{"formula": "wolframite-type GaO₄Ta", "case": "(001) surface plane, 5.0 Å film", "xc": "PBEsol", "surface energy [J/m2]": 1.31}
{"formula": "C₃HfSi₂", "sg": "No. 156", "case": "Ta_Si (site 3 of 4), 1 in 16", "xc": "r2SCAN", "substitution energy [eV]": 1.39}
{"formula": "CoGaY", "sg": "No. 157", "case": "In_Ga, 1 in 9", "xc": "r2SCAN+SOC", "remark": "doubtful: it includes the strain energy of another functional's geometry", "substitution energy [eV]": 0.30}
{"formula": "KNb₂O₉Rb₂Ta", "sg": "No. 156", "xc": "AM05", "formation energy [eV/atom]": -2.61}
{"formula": "B₂GeMg₂Rh₅", "sg": "No. 127", "case": "Al_Ge, 1 in 4", "xc": "optB88-vdW", "remark": "doubtful: it includes the strain energy of another functional's geometry", "substitution energy [eV]": -1.04}
{"formula": "Hf2Ta2S3Se5", "sg": "Pm", "xc": "rMS-RPBEl", "remark": "doubtful: it includes the strain energy of another functional's geometry", "formation energy [eV/atom]": -1.03}
{"formula": "double perovskite Ca₂FeO₆Os", "case": "(010) surface plane, 8.3 Å film", "xc": "HSE06", "remark": "doubtful", "ionization energy [eV]": 5.64}
{"formula": "BiLaNi", "sg": "No. 216", "xc": "PET-OMat-S (machine-learned potential)", "volume [Å³/atom]": 25.5}
{"formula": "In₄Sb₃Se", "sg": "No. 121", "case": "Ge_Sb (site 2 of 2), 1 in 12", "xc": "r2SCAN+rVV10+SOC", "density of states within about 0.4 eV of the Fermi level [states/eV per atom]": 0.259}
{"formula": "Hf₃S₅Se₅Ta₂", "sg": "No. 156", "case": "V_Hf[0] (next to 3 S and 3 Se), 45-atom cell", "xc": "r2SCAN+D3(BJ)", "density of states within about 0.4 eV of the Fermi level [states/eV per atom]": 0.347}
{"formula": "CoCu₆", "sg": "No. 166", "case": "(0001) surface plane, 14.4 Å film", "xc": "r2SCAN", "net magnetic moment [μB/atom]": 0.25}
{"formula": "Ca2SiO4", "sg": "C2/c", "xc": "MVS", "calculated band gap [eV]": 5.60}
{"formula": "orthorhombic BaO₃Ti", "case": "Cr_Ti, 1 in 8", "xc": "HSE06", "calculated gap between filled and empty levels [eV]": 2.539, "net spin moment of the cell [μB]": 2, "largest spin moment on one atom [μB]": 1.727}
{"formula": "NbTa₄", "sg": "No. 87", "xc": "r2SCAN", "density of states within about 0.2 eV of the Fermi level [states/eV per atom]": 1.297}
{"formula": "As₂Rb₃", "sg": "No. 15", "xc": "HSE06", "density of states within about 0.2 eV of the Fermi level [states/eV per atom]": 0.912}
{"formula": "Ba₂O₇Ta₂", "sg": "No. 12", "xc": "MACE-MPA-0 (machine-learned potential)", "remark": "without LO-TO splitting", "highest zone-center phonon frequency [cm-1]": 876}